When Bi at the Ge position in BeGeS3 (space group R3m, No. 160) (site fraction 1/7) is calculated with DFT (LDA) (remark: doubtful), the net spin moment of the cell is 0.002 μB and the largest spin moment on one atom is 0.000 μB. When As at the Se position (site 2 of 3) in Hf2Se3Te (space group P3m1, No. 156) (site fraction 1/12) is calculated with PBE+D3(BJ), the substitution energy is 1.82 eV. We ran r²SCAN+rVV10 on Pt substituting for Fe (12-fold site) in Fe2As (space group P4/nmm) (1 in 16) and found that its density of states within about 0.4 eV of the Fermi level is 0.564 states/eV per atom, its spin polarisation near the Fermi level is -32.52 %, its net spin moment of the cell is 41.93 μB and its largest spin moment on one atom is 3.001 μB. When a (010)-oriented Fe3Co2Ni surface (space group Cmmm, No. 65) (thickness t = 17.5 Å) is calculated with DFT (PBE), the mean distance to the nearest neighbour is 2.440 Å, the distance between the film's outermost nuclei is 15.74 Å and the shortest distance between two atoms is 2.361 Å.